DFT results

- cubic BAs (F-43m), $\mathrm{V_{B}}$–$\mathrm{Si_{As}}$, in its lowest form at each charge: HSE06 (remark: not checked against measurements) Fermi level above E$_V$ at which the stable charge state changes between -1 and -2, for a hydrostatic volume change of -1.5% 1.009 eV, Fermi level above E$_V$ at which the stable charge state changes between -1 and -2, for a hydrostatic volume change of +1.5% 1.038 eV, charge transition level ε(-1/-2) relative to the VBM at -2% biaxial strain in the (001) plane, most favorable defect orientation 1.037 eV, charge transition level ε(-1/-2) relative to the VBM at +2% biaxial strain in the (001) plane, most favorable defect orientation 0.916 eV, Fermi level above E$_V$ at which the stable charge state changes between -1 and -2, for the lowest-energy defect orientation at -1% strain under uniaxial stress along [110] 0.932 eV, Fermi level above E$_V$ at which the stable charge state changes between -1 and -2, for the lowest-energy defect orientation at +1% strain under uniaxial stress along [110] 0.998 eV
- monoclinic ZrO$_2$, $\mathrm{Ni_{Zr}}$ center, charge -1, spin 1/2, about C1 symmetry, nucleus: O with 1 Ni at 1.86 Å and 2 Zr at 2.07 to 2.08 Å, 1.86 Å from the atom with the most spin: HSE06 ¹⁷O A$_{iso}$ -5.42 MHz, anisotropic ¹⁷O hyperfine coupling constant b (A∥ = a + 2b) 8.84 MHz, ¹⁷O NQCC -6.45 MHz, quadrupolar asymmetry parameter η$_Q$ 0.31, Voronoi spin population of the atom -0.064 electrons, PAW-sphere p spin population of the atom -0.057 electrons
- Si absorbed interstitially beneath the Al-terminated (110) surface of γ-phase TiAl, indices of the four-atom cell, 1.5 Si atoms/nm², most stable site up to 2.15 Å deep: rev-vdW-DF2 (remark: a whole plane shifted sideways, so it may depend on the slab's size; metastable, as a structure with a displaced host atom lies over 1 eV lower) maximum atomic displacement d$_{max}$ in the host 0.96 Å, energy cost of distorting the host lattice 2.73 eV
- gas-phase dissociative ionization e⁻ + Fe(CO)4(NMe3) → Fe(CO)3(NMe3)⁺ + CO + 2 e⁻: ωB97M-V//ωB97X-D3(BJ) (remark: not checked against measurements; far from the other functionals; the double hybrid and the other functionals disagree; a ground state's spin is unsure) thermochemical onset at 0 K 6.88 eV